Relaxed structures from a DFT study of B on Al's site at the As core of the perfect 60° dislocation in AlAs (F-43m)

They can include metastable forms and reference structures, such as a clean host or a free molecule. Learned potentials proposed many of the starting structures, and made any amorphous part.

The defect in the dipole's cell (Al287As288B), relaxed in r2SCAN:
576
Lattice="18.933 -19.7561 -0.9002 22.6942 19.7561 0.4501 0 0 16.0645" pbc="T T T"
As 24.824 -0.44 -0.267
As 23.021 -3.719 -0.013
Al 18.325 -2.875 -0.019
Al 25.329 -2.875 -0.012
Al 23.193 -6.186 0.121
As 16.076 -3.735 0.08
As 30.351 -3.431 0.149
As 20.695 -16.887 0.195
Al 23.088 -16.086 0.164
As 23.225 -13.608 0.213
Al 25.591 -12.836 0.209
As 25.632 -10.327 0.201
Al 20.945 -9.468 0.212
Al 27.963 -9.455 0.247
As 20.882 -7.002 0.152
As 27.97 -6.931 0.179
Al 16.259 -6.182 0.227
Al 30.305 -5.999 0.238
Al 16.147 -16.046 0.265
As 16.293 -13.588 0.329
Al 18.602 -12.752 0.261
As 18.634 -10.291 0.267
As 11.065 -0.604 0.28
Al 14.065 -9.47 0.394
As 13.995 -7.039 0.406
Al 11.577 -2.975 0.443
Al 32.893 -2.76 0.447
As 11.776 -10.284 0.519
Al 9.426 -6.309 0.614
As 40.485 -0.437 0.605
Al 35.971 0.445 0.644
As 7.128 -7.055 0.73
As 9.378 -3.907 0.708
As 33.577 -0.361 0.706
As 36.529 2.866 0.784
Al 5.168 -2.851 0.866
Al 34.49 7.058 0.905
As 5.82 -0.452 1.02
Al 1.242 0.432 1.03
Al 8.289 0.365 0.971
Al 32.195 3.951 0.951
As 32.175 6.351 1.006
As 8.912 2.767 1.139
As 29.932 3.116 1.066
Al 29.844 10.29 1.108
As 11.351 6.022 1.236
Al 27.587 7.081 1.176
As 13.679 9.461 1.242
As 27.544 9.503 1.2
Al 11.395 3.483 1.261
As 25.335 6.184 1.297
Al 13.679 6.944 1.301
As 20.685 9.449 1.328
Al 16.025 10.282 1.308
Al 22.992 10.291 1.297
As 23.042 12.748 1.327
As 16.085 12.768 1.311
Al 18.444 13.573 1.35
Al 25.348 13.608 1.281
As 16.273 2.85 1.44
Al 25.466 3.739 1.358
As 18.424 6.156 1.37
Al 20.732 6.987 1.358
As 18.644 16.039 1.411
As 25.531 16.058 1.36
Al 21.022 16.888 1.415
As 23.225 2.854 1.46
Al 18.579 3.69 1.461
As 14.415 -0.509 1.563
Al 16.665 0.397 1.644
As 21.36 -0.447 1.72
As 28.268 -0.37 1.727
Al 23.624 0.415 1.702
As 19.511 -3.719 2.012
As 26.617 -3.663 2.039
Al 21.795 -2.889 1.968
Al 30.257 0.919 2.001
As 24.404 -7.001 2.141
Al 14.895 -2.907 2.069
Al 28.961 -2.77 2.089
Al 19.576 -16.044 2.21
Al 22.073 -12.768 2.225
As 22.114 -10.294 2.219
Al 24.447 -9.487 2.203
As 17.415 -7.007 2.236
Al 19.702 -6.177 2.154
Al 26.727 -6.147 2.165
As 17.234 -16.897 2.259
As 19.737 -13.581 2.259
As 29.127 -10.327 2.274
Al 17.492 -9.459 2.282
As 31.479 -6.889 2.273
Al 15.196 -12.729 2.352
As 15.2 -10.287 2.389
Al 12.843 -6.239 2.429
Al 33.86 -6.135 2.413
As 12.704 -3.818 2.427
Al 10.62 -9.495 2.54
As 34.026 -3.652 2.462
Al 36.463 -2.86 2.522
As 10.575 -7.085 2.596
As 37.027 -0.434 2.639
Al 39.408 0.428 2.618
Al 6.038 -6.217 2.762
Al 8.411 -3.083 2.799
Al 32.659 0.702 2.753
Al 35.526 3.798 2.811
As 6.109 -3.788 2.867
As 33.235 3.069 2.931
As 35.593 6.228 2.894
As 2.328 -0.418 3.032
Al 4.732 0.409 3.031
Al 31.037 7.114 3.034
As 8.988 -0.71 3.059
As 5.269 2.848 3.094
Al 7.693 3.615 3.132
Al 28.783 3.906 3.103
As 7.803 6.106 3.15
As 30.996 9.522 3.095
As 28.746 6.315 3.166
Al 10.17 6.902 3.223
Al 12.51 10.334 3.232
Al 26.412 10.314 3.223
As 12.681 2.743 3.304
As 14.896 6.136 3.329
Al 24.181 7.008 3.31
As 17.198 9.45 3.323
As 24.127 9.458 3.297
Al 19.527 10.274 3.336
As 26.431 12.749 3.276
Al 21.921 13.583 3.344
As 26.616 2.902 3.368
Al 15.006 3.65 3.405
As 21.899 6.158 3.369
Al 17.226 6.972 3.365
As 19.59 12.741 3.353
As 22.127 16.041 3.409
Al 24.471 16.913 3.38
Al 13.121 0.279 3.473
As 19.78 2.856 3.489
Al 22.058 3.701 3.456
As 17.883 -0.441 3.695
Al 20.155 0.407 3.692
Al 27.049 0.488 3.691
As 24.824 -0.441 3.75
As 23.021 -3.724 4.005
Al 18.318 -2.876 3.997
Al 25.328 -2.876 4.005
Al 23.194 -6.193 4.139
As 16.069 -3.737 4.099
As 20.681 -16.882 4.216
Al 23.059 -16.06 4.206
As 23.217 -13.587 4.24
As 25.626 -10.296 4.23
Al 20.949 -9.472 4.23
As 20.882 -7.005 4.169
As 27.971 -6.928 4.195
Al 16.253 -6.182 4.244
As 30.352 -3.429 4.164
Al 16.151 -16.044 4.282
As 16.295 -13.585 4.347
Al 18.606 -12.752 4.279
Al 25.574 -12.79 4.253
As 18.636 -10.29 4.285
Al 27.965 -9.45 4.265
Al 30.306 -5.997 4.254
Al 14.061 -9.467 4.412
As 13.989 -7.037 4.424
As 11.074 -0.613 4.357
As 11.768 -10.27 4.532
Al 11.594 -2.989 4.463
Al 32.892 -2.759 4.462
Al 9.443 -6.35 4.648
As 40.484 -0.435 4.614
As 7.131 -7.059 4.747
As 33.577 -0.36 4.72
Al 35.971 0.445 4.657
As 9.418 -3.965 4.779
As 36.533 2.866 4.798
Al 5.15 -2.848 4.899
Al 34.488 7.069 4.919
Al 1.237 0.438 5.042
Al 32.196 3.952 4.966
As 32.175 6.352 5.021
As 5.753 -0.44 5.079
Al 8.198 0.339 5.092
As 8.871 2.755 5.144
As 29.934 3.116 5.082
Al 29.842 10.287 5.124
As 11.341 6.015 5.25
Al 27.587 7.081 5.191
As 27.543 9.502 5.216
Al 11.364 3.472 5.271
As 25.335 6.184 5.313
Al 13.671 6.938 5.315
As 20.684 9.448 5.344
As 13.677 9.458 5.257
Al 16.023 10.28 5.323
Al 22.991 10.29 5.313
As 23.04 12.748 5.343
As 16.085 12.767 5.325
Al 25.346 13.606 5.3
As 16.261 2.847 5.448
Al 25.467 3.738 5.374
As 18.42 6.154 5.384
Al 20.729 6.985 5.373
Al 18.445 13.573 5.363
As 18.649 16.039 5.422
As 25.522 16.058 5.382
Al 21.028 16.888 5.423
As 23.226 2.853 5.475
Al 18.571 3.687 5.473
As 14.401 -0.512 5.575
As 21.359 -0.447 5.737
As 28.269 -0.37 5.744
Al 16.652 0.394 5.657
Al 23.623 0.415 5.719
As 19.507 -3.718 6.028
Al 21.793 -2.889 5.983
Al 30.259 0.919 6.018
As 26.618 -3.664 6.056
Al 14.892 -2.903 6.091
Al 28.962 -2.77 6.106
Al 19.574 -16.044 6.24
As 22.114 -10.294 6.243
Al 24.447 -9.487 6.24
As 24.405 -7.001 6.166
Al 19.7 -6.176 6.17
Al 26.728 -6.147 6.183
As 17.233 -16.898 6.277
As 19.737 -13.581 6.281
Al 22.073 -12.767 6.259
As 29.127 -10.329 6.291
Al 17.489 -9.456 6.299
As 17.411 -7.003 6.254
As 31.479 -6.891 6.288
Al 15.195 -12.724 6.369
As 15.196 -10.281 6.408
Al 33.86 -6.135 6.427
Al 12.842 -6.238 6.454
As 12.706 -3.819 6.462
As 34.025 -3.652 6.475
Al 36.462 -2.86 6.533
Al 10.621 -9.5 6.568
As 10.579 -7.092 6.644
Al 39.404 0.427 6.63
As 37.025 -0.435 6.651
Al 6.04 -6.219 6.776
Al 8.416 -3.086 6.836
Al 32.661 0.701 6.769
Al 35.527 3.798 6.824
As 6.112 -3.789 6.886
As 33.236 3.07 6.947
As 35.594 6.228 6.904
As 2.285 -0.417 7.056
Al 4.667 0.425 7.076
As 5.257 2.854 7.119
Al 7.684 3.617 7.144
Al 28.783 3.906 7.118
Al 31.037 7.112 7.05
As 30.997 9.52 7.111
As 8.966 -0.709 7.167
As 7.799 6.108 7.171
As 28.746 6.314 7.181
Al 10.167 6.9 7.239
Al 12.509 10.333 7.247
Al 26.412 10.313 7.239
As 12.676 2.743 7.31
As 14.895 6.135 7.343
Al 24.181 7.008 7.325
As 17.196 9.449 7.339
As 24.127 9.457 7.313
As 26.432 12.749 7.293
As 26.616 2.902 7.384
Al 15.004 3.651 7.416
As 21.899 6.157 7.383
Al 17.225 6.972 7.38
Al 19.525 10.273 7.352
As 19.586 12.74 7.369
Al 21.916 13.581 7.36
As 22.115 16.039 7.425
Al 24.455 16.91 7.402
Al 13.101 0.28 7.481
As 19.78 2.856 7.499
Al 22.059 3.701 7.469
As 17.876 -0.439 7.71
Al 20.152 0.408 7.707
Al 27.05 0.489 7.707
As 24.825 -0.441 7.766
As 23.021 -3.719 8.02
Al 18.318 -2.873 8.015
Al 25.329 -2.875 8.021
As 16.066 -3.727 8.124
As 20.687 -16.886 8.241
Al 20.945 -9.469 8.248
As 20.881 -7.002 8.184
As 27.97 -6.933 8.212
Al 23.192 -6.187 8.156
As 30.352 -3.431 8.181
Al 23.078 -16.08 8.255
Al 16.148 -16.048 8.299
As 23.222 -13.603 8.27
Al 18.603 -12.753 8.297
Al 25.589 -12.835 8.301
As 18.634 -10.291 8.3
As 25.632 -10.327 8.26
Al 27.964 -9.458 8.285
Al 16.252 -6.174 8.265
Al 30.306 -6 8.27
As 16.293 -13.589 8.361
Al 14.061 -9.457 8.434
As 11.07 -0.595 8.415
As 11.777 -10.285 8.548
As 13.986 -7.021 8.455
Al 11.581 -2.971 8.488
Al 32.894 -2.76 8.477
As 40.462 -0.438 8.631
Al 9.433 -6.321 8.681
As 33.58 -0.362 8.736
Al 35.975 0.444 8.673
As 7.131 -7.06 8.761
As 9.397 -3.924 8.847
As 36.53 2.866 8.813
Al 5.139 -2.859 8.918
Al 34.492 7.057 8.934
Al 32.196 3.951 8.982
As 32.176 6.351 9.037
As 5.687 -0.442 9.101
Al 1.207 0.439 9.071
As 8.881 2.742 9.143
As 29.933 3.116 9.098
Al 29.846 10.286 9.139
Al 8.102 0.361 9.167
Al 27.588 7.08 9.206
As 27.545 9.501 9.231
Al 11.372 3.471 9.28
As 11.343 6.013 9.266
As 25.335 6.183 9.328
Al 13.674 6.939 9.33
As 13.676 9.457 9.273
Al 16.022 10.28 9.339
Al 22.989 10.289 9.329
As 16.082 12.766 9.341
Al 25.34 13.603 9.317
Al 25.467 3.738 9.389
As 18.424 6.156 9.398
Al 20.731 6.986 9.388
As 20.683 9.448 9.359
As 23.035 12.745 9.359
Al 18.441 13.571 9.379
As 18.638 16.037 9.437
As 25.509 16.053 9.398
Al 21.013 16.886 9.438
As 16.272 2.852 9.456
As 23.226 2.854 9.49
Al 18.58 3.69 9.484
As 14.385 -0.494 9.604
Al 16.652 0.399 9.674
Al 23.624 0.416 9.734
As 21.36 -0.446 9.75
As 28.269 -0.37 9.759
As 19.512 -3.717 10.042
Al 21.796 -2.887 9.998
Al 30.259 0.918 10.031
As 26.619 -3.664 10.071
Al 14.895 -2.887 10.119
Al 28.962 -2.77 10.122
Al 24.445 -9.483 10.25
As 24.404 -6.999 10.178
Al 19.702 -6.175 10.185
Al 26.727 -6.148 10.198
As 17.23 -16.9 10.295
Al 19.572 -16.048 10.258
As 19.733 -13.584 10.297
Al 22.068 -12.766 10.274
As 22.112 -10.292 10.258
As 29.127 -10.339 10.308
Al 17.491 -9.458 10.314
As 17.416 -7.005 10.267
As 31.478 -6.893 10.305
Al 15.195 -12.73 10.383
As 15.2 -10.288 10.42
Al 33.859 -6.136 10.444
Al 12.839 -6.207 10.483
As 12.694 -3.769 10.503
As 34.025 -3.653 10.493
Al 10.628 -9.515 10.576
As 10.592 -7.108 10.643
Al 36.462 -2.861 10.553
As 37.024 -0.436 10.673
Al 39.404 0.424 10.656
Al 6.033 -6.226 10.787
Al 32.661 0.7 10.784
Al 35.526 3.795 10.842
As 6.068 -3.805 10.915
Al 8.348 -3.046 10.904
As 35.593 6.224 10.924
As 33.234 3.068 10.963
As 2.257 -0.429 11.068
Al 28.783 3.906 11.134
Al 31.037 7.113 11.066
As 30.998 9.521 11.128
Al 4.659 0.353 11.167
As 5.288 2.796 11.152
Al 7.75 3.486 11.202
As 7.824 6.018 11.22
As 28.746 6.314 11.197
As 12.717 2.81 11.333
Al 10.17 6.886 11.26
Al 24.18 7.005 11.341
As 24.124 9.453 11.329
Al 12.509 10.329 11.263
Al 26.409 10.307 11.254
As 26.425 12.74 11.308
As 8.709 -0.594 11.376
As 26.616 2.902 11.4
Al 15.048 3.677 11.43
As 14.909 6.154 11.358
As 21.898 6.156 11.4
Al 17.237 6.981 11.395
As 17.199 9.456 11.355
Al 19.527 10.275 11.368
As 19.582 12.74 11.384
Al 21.91 13.578 11.375
As 22.097 16.035 11.437
Al 24.431 16.906 11.416
Al 13.202 0.396 11.54
As 19.78 2.857 11.517
Al 22.059 3.701 11.486
As 17.883 -0.439 11.721
Al 20.157 0.41 11.721
Al 27.05 0.489 11.722
As 24.825 -0.44 11.781
As 23.022 -3.718 12.035
Al 18.327 -2.873 12.029
Al 25.329 -2.875 12.037
As 16.079 -3.735 12.131
Al 23.084 -16.081 12.245
As 20.882 -7.002 12.2
As 27.97 -6.933 12.227
Al 23.193 -6.186 12.171
As 30.352 -3.432 12.197
As 11.038 -0.559 12.185
As 20.691 -16.891 12.253
Al 16.146 -16.048 12.316
As 23.221 -13.602 12.276
Al 18.601 -12.753 12.311
Al 25.586 -12.823 12.289
As 18.634 -10.291 12.315
As 25.63 -10.319 12.263
Al 20.945 -9.468 12.263
Al 27.964 -9.458 12.298
Al 16.26 -6.182 12.278
Al 30.305 -6 12.287
As 16.292 -13.59 12.377
Al 14.063 -9.469 12.442
As 13.996 -7.036 12.456
Al 32.893 -2.76 12.495
As 11.775 -10.284 12.567
Al 11.552 -2.976 12.552
Al 9.441 -6.377 12.675
As 40.472 -0.438 12.658
Al 35.971 0.442 12.693
As 7.125 -7.062 12.777
As 9.409 -3.988 12.807
As 33.577 -0.362 12.754
As 36.529 2.864 12.831
Al 5.038 -2.846 12.924
As 5.812 -0.571 13.047
Al 32.195 3.95 12.999
Al 34.491 7.057 12.952
Al 1.225 0.428 13.098
B 9.397 0.386 13.121
As 29.932 3.116 13.114
As 32.175 6.351 13.054
As 9.104 2.527 13.165
Al 27.587 7.079 13.223
As 27.542 9.5 13.247
Al 29.842 10.284 13.156
Al 11.443 3.523 13.325
As 11.37 6.043 13.287
As 25.334 6.183 13.345
As 13.684 9.468 13.291
Al 22.983 10.279 13.345
Al 25.322 13.578 13.331
Al 25.466 3.738 13.406
As 18.423 6.155 13.416
Al 13.695 6.954 13.351
Al 20.73 6.983 13.405
As 20.678 9.443 13.376
Al 16.028 10.286 13.357
As 23.02 12.731 13.375
As 16.085 12.771 13.358
Al 18.444 13.574 13.398
As 25.451 16.014 13.411
As 16.274 2.853 13.482
As 23.225 2.854 13.507
Al 18.582 3.69 13.506
As 18.642 16.039 13.458
Al 21.02 16.886 13.463
As 14.407 -0.495 13.617
Al 16.669 0.401 13.688
Al 23.624 0.416 13.75
As 21.36 -0.445 13.767
As 28.268 -0.37 13.776
Al 21.797 -2.886 14.015
As 19.514 -3.717 14.059
As 26.618 -3.664 14.087
Al 14.904 -2.9 14.116
Al 28.962 -2.77 14.138
Al 30.257 0.919 14.05
As 24.404 -6.999 14.192
Al 19.704 -6.175 14.201
Al 26.727 -6.147 14.213
As 17.231 -16.9 14.31
Al 19.573 -16.047 14.265
As 19.733 -13.583 14.31
Al 22.068 -12.766 14.28
As 22.112 -10.292 14.271
As 29.127 -10.334 14.323
Al 17.491 -9.459 14.329
Al 24.445 -9.483 14.258
As 17.418 -7.007 14.283
As 31.478 -6.891 14.322
Al 15.195 -12.73 14.399
As 15.2 -10.288 14.435
Al 12.846 -6.242 14.479
Al 33.86 -6.135 14.462
As 12.719 -3.814 14.497
As 34.025 -3.653 14.511
Al 10.625 -9.512 14.598
Al 36.463 -2.861 14.572
As 10.586 -7.104 14.665
As 37.024 -0.435 14.691
Al 39.404 0.425 14.674
Al 6.04 -6.211 14.808
Al 8.377 -3.012 14.776
Al 32.659 0.7 14.802
As 6.092 -3.785 14.884
As 9.046 -0.606 14.909
Al 35.525 3.795 14.859
As 35.593 6.224 14.941
Al 4.752 0.337 15.015
As 33.234 3.068 14.98
As 2.317 -0.431 15.089
As 5.306 2.793 15.124
Al 7.765 3.483 15.133
Al 31.036 7.113 15.084
As 30.996 9.52 15.144
Al 28.782 3.906 15.151
As 7.829 6.019 15.169
As 28.746 6.314 15.214
Al 10.171 6.893 15.271
As 24.127 9.456 15.345
Al 12.51 10.332 15.281
Al 26.412 10.313 15.272
As 26.433 12.747 15.322
As 12.716 2.757 15.364
As 26.615 2.902 15.416
As 14.907 6.142 15.38
As 21.899 6.157 15.417
Al 17.234 6.977 15.414
Al 24.181 7.008 15.359
As 17.199 9.453 15.372
Al 19.527 10.274 15.385
As 19.584 12.74 15.403
Al 21.914 13.579 15.395
Al 24.445 16.91 15.438
As 19.781 2.857 15.537
Al 15.032 3.659 15.461
Al 22.06 3.701 15.504
As 22.107 16.037 15.464
Al 13.144 0.296 15.552
As 17.884 -0.439 15.741
Al 20.158 0.409 15.738
Al 27.049 0.489 15.739
